Computed values

| Formula | Space group | Method | Result |
|---|---|---|---|
| Ge$_2$WO$_7$ | C222$_1$, #20 | r2SCAN+rVV10 | calculated smallest valence-to-conduction band separation at the same k-point 1.34 eV |
| Pt$_2$Al$_3$Si | P4/nmm, #129 | r2SCAN | magnetization M 0.00 μB per atom |
| TiIrBe$_2$ | Fm-3m, #225 | r2SCAN | shear modulus 71 GPa; modulus of elasticity 191 GPa |
| AgGeAsO$_6$ | P312, #149 | r2SCAN | maximum on-site magnetic moment 0.69 Bohr magnetons; volume magnetization μ$_{0M}$ 0.00 T; energy of the lowest non-ferromagnetic order relative to the ferromagnetic state -98 meV per magnetic atom |
| SrZr$_2$VN$_5$ | P2$_1$, #4 | r2SCAN | mass density 5.60 g/cm³; signed distance to the hull of all other phases (positive above) 45 meV/atom; energy of cohesion 6.14 eV per atom |
| MgMnO$_2$ | R-3m, #166 | r2SCAN+U | ΔE$_f$ -2.49 eV per atom |
| PbTiO2 | P2/c | r2SCAN+U+rVV10 | magnetization M 0.01 μB per atom |
| CoNi | P-3m1, #164 | r2SCAN | ΔE$_f$ 0.01 eV per atom |